Computed values

When the La-Cu-Al compound LaCuAl3 (space group I4mm, no. 107) (crystal structure from r2SCAN) is calculated with r2SCAN + SOC + Boltzmann transport with a constant mean free path (remark: not checked against measurements), the transverse orbital magnetoresistance Δρ/ρ (averaged over three axes, with field times mean free path at 100 T nm) is 0.80 %, the transverse orbital magnetoresistance Δρ/ρ (averaged over three axes, with field times mean free path at 1000 T nm) is 25 %, the longitudinal orbital magnetoresistance Δρ/ρ (averaged over three axes, with field times mean free path at 100 T nm) is 0.37 % and the longitudinal orbital magnetoresistance Δρ/ρ (averaged over three axes, with field times mean free path at 1000 T nm) is 11 %.
When Zr2CuGe4 (zirconium copper germanide) (space group Cmcm, no. 63) (r2SCAN-relaxed structure, c < a < b) is calculated with PBEsol + Boltzmann transport with a constant mean free path (remark: not checked against measurements), the transverse orbital magnetoresistance Δρ/ρ (averaged over three axes, with field times mean free path at 100 T nm) is 3.5 %, the transverse orbital magnetoresistance Δρ/ρ (averaged over three axes, with field times mean free path at 1000 T nm) is 79 %, the longitudinal orbital magnetoresistance Δρ/ρ (averaged over three axes, with field times mean free path at 100 T nm) is 1.7 % and the longitudinal orbital magnetoresistance Δρ/ρ (averaged over three axes, with field times mean free path at 1000 T nm) is 21 %.
When the Sr-Pd-In compound SrPdIn4 (space group Cmcm, no. 63) (r²SCAN geometry, a < c < b setting) is calculated with PBEsol + Boltzmann transport with a constant mean free path (remark: not checked against measurements), the transverse orbital magnetoresistance Δρ/ρ (averaged over three axes, with field times mean free path at 100 T nm) is 4.1 %, the transverse orbital magnetoresistance Δρ/ρ (averaged over three axes, with field times mean free path at 1000 T nm) is 73 %, the longitudinal orbital magnetoresistance Δρ/ρ (averaged over three axes, with field times mean free path at 100 T nm) is 1.8 % and the longitudinal orbital magnetoresistance Δρ/ρ (averaged over three axes, with field times mean free path at 1000 T nm) is 24 %.
When the Ca-Au-Pb compound Ca2Au2Pb (space group P4/mbm, no. 127) (crystal structure from r2SCAN) is calculated with r2SCAN + Boltzmann transport with a constant mean free path (remark: not checked against measurements), the transverse orbital magnetoresistance Δρ/ρ (averaged over three axes, with field times mean free path at 100 T nm) is 2.6 %, the transverse orbital magnetoresistance Δρ/ρ (averaged over three axes, with field times mean free path at 1000 T nm) is 38 %, the longitudinal orbital magnetoresistance Δρ/ρ (averaged over three axes, with field times mean free path at 100 T nm) is 0.76 % and the longitudinal orbital magnetoresistance Δρ/ρ (averaged over three axes, with field times mean free path at 1000 T nm) is 9.0 %.
We ran HSE06 + Boltzmann transport with a constant mean free path on AgBi6S9 (silver bismuth sulfide) (space group C2/m, no. 12) (r2SCAN-optimized geometry with lattice parameters b < a < c) (remark: not checked against measurements; without dispersion, so weakly bound layers or chains may lie too far apart) and found that its transverse orbital magnetoresistance Δρ/ρ (averaged over three axes, with field times mean free path at 100 T nm) is 3.5 %, its transverse orbital magnetoresistance Δρ/ρ (averaged over three axes, with field times mean free path at 1000 T nm) is 100 %, its longitudinal orbital magnetoresistance Δρ/ρ (averaged over three axes, with field times mean free path at 100 T nm) is 3.8 % and its longitudinal orbital magnetoresistance Δρ/ρ (averaged over three axes, with field times mean free path at 1000 T nm) is 45 %.
When the Li-Ba-Sn compound Li4Ba3Sn8 (space group C2/m, no. 12) (r²SCAN geometry, b < c < a setting) is calculated with LAK + Boltzmann transport with a constant mean free path (remark: not checked against measurements), the transverse orbital magnetoresistance Δρ/ρ (averaged over three axes, with field times mean free path at 100 T nm) is 2.5 %, the transverse orbital magnetoresistance Δρ/ρ (averaged over three axes, with field times mean free path at 1000 T nm) is 90 %, the longitudinal orbital magnetoresistance Δρ/ρ (averaged over three axes, with field times mean free path at 100 T nm) is 1.1 % and the longitudinal orbital magnetoresistance Δρ/ρ (averaged over three axes, with field times mean free path at 1000 T nm) is 21 %.
When ScAg2In (space group Fm-3m) (r2SCAN structure) is calculated with r2SCAN + Boltzmann transport with a constant mean free path (remark: not checked against measurements), the transverse orbital magnetoresistance Δρ/ρ (averaged over three axes, with field times mean free path at 100 T nm) is 1.4 %, the transverse orbital magnetoresistance Δρ/ρ (averaged over three axes, with field times mean free path at 1000 T nm) is 49 %, the longitudinal orbital magnetoresistance Δρ/ρ (averaged over three axes, with field times mean free path at 100 T nm) is 0.83 % and the longitudinal orbital magnetoresistance Δρ/ρ (averaged over three axes, with field times mean free path at 1000 T nm) is 13 %.
When Ti2CS (space group P63/mmc) (r2SCAN structure) is calculated with PBEsol + Boltzmann transport with a constant mean free path (remark: not checked against measurements), the transverse orbital magnetoresistance Δρ/ρ (averaged over three axes, with field times mean free path at 100 T nm) is 4.6 %, the transverse orbital magnetoresistance Δρ/ρ (averaged over three axes, with field times mean free path at 1000 T nm) is 120 %, the longitudinal orbital magnetoresistance Δρ/ρ (averaged over three axes, with field times mean free path at 100 T nm) is 2.5 % and the longitudinal orbital magnetoresistance Δρ/ρ (averaged over three axes, with field times mean free path at 1000 T nm) is 35 %.
We ran r2SCAN + SOC + Boltzmann transport with a constant mean free path on the Ba-Au compound BaAu2 (space group P6/mmm, no. 191) (crystal structure from r2SCAN) (remark: not checked against measurements) and found that its transverse orbital magnetoresistance Δρ/ρ (averaged over three axes, with field times mean free path at 100 T nm) is 1.2 %, its transverse orbital magnetoresistance Δρ/ρ (averaged over three axes, with field times mean free path at 1000 T nm) is 43 %, its longitudinal orbital magnetoresistance Δρ/ρ (averaged over three axes, with field times mean free path at 100 T nm) is 0.56 % and its longitudinal orbital magnetoresistance Δρ/ρ (averaged over three axes, with field times mean free path at 1000 T nm) is 10 %.
We ran HSE06 + Boltzmann transport with a constant mean free path on Sc5Ge3 (scandium germanide) (space group P6_3/mcm, no. 193) (crystal structure from r2SCAN) (remark: not checked against measurements) and found that its transverse orbital magnetoresistance Δρ/ρ (averaged over three axes, with field times mean free path at 100 T nm) is 1.8 %, its transverse orbital magnetoresistance Δρ/ρ (averaged over three axes, with field times mean free path at 1000 T nm) is 47 %, its longitudinal orbital magnetoresistance Δρ/ρ (averaged over three axes, with field times mean free path at 100 T nm) is 0.68 % and its longitudinal orbital magnetoresistance Δρ/ρ (averaged over three axes, with field times mean free path at 1000 T nm) is 15 %.
When the Mg-Ga compound MgGa2 (space group Pbam, no. 55) (r2SCAN-relaxed structure, c < a < b) is calculated with PBEsol + Boltzmann transport with a constant mean free path (remark: not checked against measurements), the transverse orbital magnetoresistance Δρ/ρ (averaged over three axes, with field times mean free path at 100 T nm) is 4.9 %, the transverse orbital magnetoresistance Δρ/ρ (averaged over three axes, with field times mean free path at 1000 T nm) is 83 %, the longitudinal orbital magnetoresistance Δρ/ρ (averaged over three axes, with field times mean free path at 100 T nm) is 2.2 % and the longitudinal orbital magnetoresistance Δρ/ρ (averaged over three axes, with field times mean free path at 1000 T nm) is 24 %.
We ran r2SCAN + Boltzmann transport with a constant mean free path on LaAu2 (space group P6/mmm) (r2SCAN structure) (remark: not checked against measurements; the lattice has imaginary phonons at 295 K in one or more functionals) and found that its transverse orbital magnetoresistance Δρ/ρ (averaged over three axes, with field times mean free path at 100 T nm) is 1.0 %, its transverse orbital magnetoresistance Δρ/ρ (averaged over three axes, with field times mean free path at 1000 T nm) is 36 %, its longitudinal orbital magnetoresistance Δρ/ρ (averaged over three axes, with field times mean free path at 100 T nm) is 0.43 % and its longitudinal orbital magnetoresistance Δρ/ρ (averaged over three axes, with field times mean free path at 1000 T nm) is 8.4 %.
We ran r2SCAN + Boltzmann transport with a constant mean free path on LaCoGe3 (lanthanum cobalt germanide) (space group I4mm, no. 107) (crystal structure from r2SCAN) (remark: not checked against measurements) and found that its transverse orbital magnetoresistance Δρ/ρ (averaged over three axes, with field times mean free path at 100 T nm) is 0.78 %, its transverse orbital magnetoresistance Δρ/ρ (averaged over three axes, with field times mean free path at 1000 T nm) is 30 %, its longitudinal orbital magnetoresistance Δρ/ρ (averaged over three axes, with field times mean free path at 100 T nm) is 0.31 % and its longitudinal orbital magnetoresistance Δρ/ρ (averaged over three axes, with field times mean free path at 1000 T nm) is 9.9 %.
We ran HSE06 + Boltzmann transport with a constant mean free path on MoCoB (molybdenum cobalt boride) (space group Pnma, no. 62) (r2SCAN-optimized geometry with lattice parameters b < a < c) (remark: not checked against measurements) and found that its transverse orbital magnetoresistance Δρ/ρ (averaged over three axes, with field times mean free path at 100 T nm) is 1.5 %, its transverse orbital magnetoresistance Δρ/ρ (averaged over three axes, with field times mean free path at 1000 T nm) is 41 %, its longitudinal orbital magnetoresistance Δρ/ρ (averaged over three axes, with field times mean free path at 100 T nm) is 0.46 % and its longitudinal orbital magnetoresistance Δρ/ρ (averaged over three axes, with field times mean free path at 1000 T nm) is 9.8 %.
When CsCl-type AgLa (crystal structure from r2SCAN) is calculated with HSE06 + Boltzmann transport with a constant mean free path (remark: not checked against measurements; the lattice has imaginary phonons at 295 K in one or more functionals), the transverse orbital magnetoresistance Δρ/ρ (averaged over three axes, with field times mean free path at 100 T nm) is 0.29 %, the transverse orbital magnetoresistance Δρ/ρ (averaged over three axes, with field times mean free path at 1000 T nm) is 17 %, the longitudinal orbital magnetoresistance Δρ/ρ (averaged over three axes, with field times mean free path at 100 T nm) is 0.085 % and the longitudinal orbital magnetoresistance Δρ/ρ (averaged over three axes, with field times mean free path at 1000 T nm) is 2.6 %.
We ran HSE06 + Boltzmann transport with a constant mean free path on LaRuSi3 (space group I4mm) (r2SCAN structure) (remark: not checked against measurements) and found that its transverse orbital magnetoresistance Δρ/ρ (averaged over three axes, with field times mean free path at 100 T nm) is 0.51 %, its transverse orbital magnetoresistance Δρ/ρ (averaged over three axes, with field times mean free path at 1000 T nm) is 22 %, its longitudinal orbital magnetoresistance Δρ/ρ (averaged over three axes, with field times mean free path at 100 T nm) is 0.15 % and its longitudinal orbital magnetoresistance Δρ/ρ (averaged over three axes, with field times mean free path at 1000 T nm) is 5.5 %.
We ran r2SCAN + SOC + Boltzmann transport with a constant mean free path on Nb4CuSi (niobium copper silicide) (space group P4/mcc, no. 124) (crystal structure from r2SCAN) (remark: not checked against measurements) and found that its transverse orbital magnetoresistance Δρ/ρ (averaged over three axes, with field times mean free path at 100 T nm) is 3.2 %, its transverse orbital magnetoresistance Δρ/ρ (averaged over three axes, with field times mean free path at 1000 T nm) is 60 %, its longitudinal orbital magnetoresistance Δρ/ρ (averaged over three axes, with field times mean free path at 100 T nm) is 1.1 % and its longitudinal orbital magnetoresistance Δρ/ρ (averaged over three axes, with field times mean free path at 1000 T nm) is 17 %.
When BaCu2As2 (barium copper arsenide) (space group I4/mmm, no. 139) (crystal structure from r2SCAN) is calculated with PBEsol + Boltzmann transport with a constant mean free path (remark: not checked against measurements), the transverse orbital magnetoresistance Δρ/ρ (averaged over three axes, with field times mean free path at 100 T nm) is 1.6 %, the transverse orbital magnetoresistance Δρ/ρ (averaged over three axes, with field times mean free path at 1000 T nm) is 42 %, the longitudinal orbital magnetoresistance Δρ/ρ (averaged over three axes, with field times mean free path at 100 T nm) is 0.70 % and the longitudinal orbital magnetoresistance Δρ/ρ (averaged over three axes, with field times mean free path at 1000 T nm) is 13 %.
We ran r2SCAN + Boltzmann transport with a constant mean free path on the Ca-Pt-In compound CaPtIn (space group Pnma, no. 62) (r2SCAN-optimized geometry with lattice parameters b < a < c) (remark: not checked against measurements) and found that its transverse orbital magnetoresistance Δρ/ρ (averaged over three axes, with field times mean free path at 100 T nm) is 3.1 %, its transverse orbital magnetoresistance Δρ/ρ (averaged over three axes, with field times mean free path at 1000 T nm) is 59 %, its longitudinal orbital magnetoresistance Δρ/ρ (averaged over three axes, with field times mean free path at 100 T nm) is 1.5 % and its longitudinal orbital magnetoresistance Δρ/ρ (averaged over three axes, with field times mean free path at 1000 T nm) is 24 %.
When SrCu (space group P63/mmc) (r2SCAN structure) is calculated with r2SCAN + SOC + Boltzmann transport with a constant mean free path (remark: not checked against measurements; without dispersion, so weakly bound layers or chains may lie too far apart), the transverse orbital magnetoresistance Δρ/ρ (averaged over three axes, with field times mean free path at 100 T nm) is 3.4 %, the transverse orbital magnetoresistance Δρ/ρ (averaged over three axes, with field times mean free path at 1000 T nm) is 70 %, the longitudinal orbital magnetoresistance Δρ/ρ (averaged over three axes, with field times mean free path at 100 T nm) is 1.1 % and the longitudinal orbital magnetoresistance Δρ/ρ (averaged over three axes, with field times mean free path at 1000 T nm) is 21 %.
When cubic O3Re (space group Pm-3m, no. 221) (crystal structure from r2SCAN) is calculated with PBEsol + Boltzmann transport with a constant mean free path (remark: not checked against measurements), the transverse orbital magnetoresistance Δρ/ρ (averaged over three axes, with field times mean free path at 100 T nm) is 0.35 %, the transverse orbital magnetoresistance Δρ/ρ (averaged over three axes, with field times mean free path at 1000 T nm) is 12 %, the longitudinal orbital magnetoresistance Δρ/ρ (averaged over three axes, with field times mean free path at 100 T nm) is 0.080 % and the longitudinal orbital magnetoresistance Δρ/ρ (averaged over three axes, with field times mean free path at 1000 T nm) is 1.8 %.
We ran r2SCAN + SOC + Boltzmann transport with a constant mean free path on L21 Pd2SnY (crystal structure from r2SCAN) (remark: not checked against measurements; the lattice has imaginary phonons at 295 K in one or more functionals) and found that its transverse orbital magnetoresistance Δρ/ρ (averaged over three axes, with field times mean free path at 100 T nm) is 1.3 %, its transverse orbital magnetoresistance Δρ/ρ (averaged over three axes, with field times mean free path at 1000 T nm) is 39 %, its longitudinal orbital magnetoresistance Δρ/ρ (averaged over three axes, with field times mean free path at 100 T nm) is 1.1 % and its longitudinal orbital magnetoresistance Δρ/ρ (averaged over three axes, with field times mean free path at 1000 T nm) is 26 %.
We ran PBEsol + Boltzmann transport with a constant mean free path on Ta2V3Si (tantalum vanadium silicide) (space group P6_3/mmc, no. 194) (crystal structure from r2SCAN) (remark: not checked against measurements) and found that its transverse orbital magnetoresistance Δρ/ρ (averaged over three axes, with field times mean free path at 100 T nm) is 3.0 %, its transverse orbital magnetoresistance Δρ/ρ (averaged over three axes, with field times mean free path at 1000 T nm) is 57 %, its longitudinal orbital magnetoresistance Δρ/ρ (averaged over three axes, with field times mean free path at 100 T nm) is 1.1 % and its longitudinal orbital magnetoresistance Δρ/ρ (averaged over three axes, with field times mean free path at 1000 T nm) is 19 %.
We ran r2SCAN + SOC + Boltzmann transport with a constant mean free path on CaPd2Ge2 (calcium palladium germanide) (space group I4/mmm, no. 139) (crystal structure from r2SCAN) (remark: not checked against measurements) and found that its transverse orbital magnetoresistance Δρ/ρ (averaged over three axes, with field times mean free path at 100 T nm) is 1.1 %, its transverse orbital magnetoresistance Δρ/ρ (averaged over three axes, with field times mean free path at 1000 T nm) is 34 %, its longitudinal orbital magnetoresistance Δρ/ρ (averaged over three axes, with field times mean free path at 100 T nm) is 0.58 % and its longitudinal orbital magnetoresistance Δρ/ρ (averaged over three axes, with field times mean free path at 1000 T nm) is 17 %.
We ran PBEsol + Boltzmann transport with a constant mean free path on the Sr-Cd compound SrCd2 (space group Imma, no. 74) (relaxed using the r2SCAN functional, a the shortest axis and c the longest) (remark: not checked against measurements) and found that its transverse orbital magnetoresistance Δρ/ρ (averaged over three axes, with field times mean free path at 100 T nm) is 3.3 %, its transverse orbital magnetoresistance Δρ/ρ (averaged over three axes, with field times mean free path at 1000 T nm) is 78 %, its longitudinal orbital magnetoresistance Δρ/ρ (averaged over three axes, with field times mean free path at 100 T nm) is 1.9 % and its longitudinal orbital magnetoresistance Δρ/ρ (averaged over three axes, with field times mean free path at 1000 T nm) is 30 %.
We ran PBEsol + Boltzmann transport with a constant mean free path on marcasite-type CoSb2 (r2SCAN-relaxed structure, c < a < b) (remark: not checked against measurements) and found that its transverse orbital magnetoresistance Δρ/ρ (averaged over three axes, with field times mean free path at 100 T nm) is 0.67 %, its transverse orbital magnetoresistance Δρ/ρ (averaged over three axes, with field times mean free path at 1000 T nm) is 26 %, its longitudinal orbital magnetoresistance Δρ/ρ (averaged over three axes, with field times mean free path at 100 T nm) is 0.23 % and its longitudinal orbital magnetoresistance Δρ/ρ (averaged over three axes, with field times mean free path at 1000 T nm) is 11 %.
When orthorhombic Ni3Ta (r²SCAN geometry, a < c < b setting) is calculated with r2SCAN + Boltzmann transport with a constant mean free path (remark: not checked against measurements), the transverse orbital magnetoresistance Δρ/ρ (averaged over three axes, with field times mean free path at 100 T nm) is 0.97 %, the transverse orbital magnetoresistance Δρ/ρ (averaged over three axes, with field times mean free path at 1000 T nm) is 30 %, the longitudinal orbital magnetoresistance Δρ/ρ (averaged over three axes, with field times mean free path at 100 T nm) is 0.45 % and the longitudinal orbital magnetoresistance Δρ/ρ (averaged over three axes, with field times mean free path at 1000 T nm) is 9.2 %.
When SrPd3O4 (strontium palladium oxide) (space group Pm-3n, no. 223) (crystal structure from r2SCAN) is calculated with LAK + Boltzmann transport with a constant mean free path (remark: not checked against measurements; it has a gap, or nearly one, in some functional, so may be no metal), the transverse orbital magnetoresistance Δρ/ρ (averaged over three axes, with field times mean free path at 100 T nm) is 4.4 %, the transverse orbital magnetoresistance Δρ/ρ (averaged over three axes, with field times mean free path at 1000 T nm) is 140 %, the longitudinal orbital magnetoresistance Δρ/ρ (averaged over three axes, with field times mean free path at 100 T nm) is 1.5 % and the longitudinal orbital magnetoresistance Δρ/ρ (averaged over three axes, with field times mean free path at 1000 T nm) is 18 %.
We ran HSE06 + Boltzmann transport with a constant mean free path on Zr5Sb3S (space group P63/mcm) (r2SCAN structure) (remark: not checked against measurements) and found that its transverse orbital magnetoresistance Δρ/ρ (averaged over three axes, with field times mean free path at 100 T nm) is 4.6 %, its transverse orbital magnetoresistance Δρ/ρ (averaged over three axes, with field times mean free path at 1000 T nm) is 92 %, its longitudinal orbital magnetoresistance Δρ/ρ (averaged over three axes, with field times mean free path at 100 T nm) is 2.2 % and its longitudinal orbital magnetoresistance Δρ/ρ (averaged over three axes, with field times mean free path at 1000 T nm) is 26 %.
When the Mg-Pb compound Mg2Pb (space group Pnma, no. 62) (r2SCAN-optimized geometry with lattice parameters b < a < c) is calculated with HSE06 + Boltzmann transport with a constant mean free path (remark: not checked against measurements), the transverse orbital magnetoresistance Δρ/ρ (averaged over three axes, with field times mean free path at 100 T nm) is 3.2 %, the transverse orbital magnetoresistance Δρ/ρ (averaged over three axes, with field times mean free path at 1000 T nm) is 73 %, the longitudinal orbital magnetoresistance Δρ/ρ (averaged over three axes, with field times mean free path at 100 T nm) is 1.1 % and the longitudinal orbital magnetoresistance Δρ/ρ (averaged over three axes, with field times mean free path at 1000 T nm) is 10 %.
We ran HSE06 + Boltzmann transport with a constant mean free path on CaPtSb (calcium platinum antimonide) (space group Pnma, no. 62) (r2SCAN-optimized geometry with lattice parameters b < a < c) (remark: not checked against measurements) and found that its transverse orbital magnetoresistance Δρ/ρ (averaged over three axes, with field times mean free path at 100 T nm) is 1.8 %, its transverse orbital magnetoresistance Δρ/ρ (averaged over three axes, with field times mean free path at 1000 T nm) is 45 %, its longitudinal orbital magnetoresistance Δρ/ρ (averaged over three axes, with field times mean free path at 100 T nm) is 0.99 % and its longitudinal orbital magnetoresistance Δρ/ρ (averaged over three axes, with field times mean free path at 1000 T nm) is 22 %.
We ran r2SCAN + Boltzmann transport with a constant mean free path on KHg2-type Al2Sr (r²SCAN geometry, a < c < b setting) (remark: not checked against measurements) and found that its transverse orbital magnetoresistance Δρ/ρ (averaged over three axes, with field times mean free path at 100 T nm) is 2.5 %, its transverse orbital magnetoresistance Δρ/ρ (averaged over three axes, with field times mean free path at 1000 T nm) is 110 %, its longitudinal orbital magnetoresistance Δρ/ρ (averaged over three axes, with field times mean free path at 100 T nm) is 0.58 % and its longitudinal orbital magnetoresistance Δρ/ρ (averaged over three axes, with field times mean free path at 1000 T nm) is 12 %.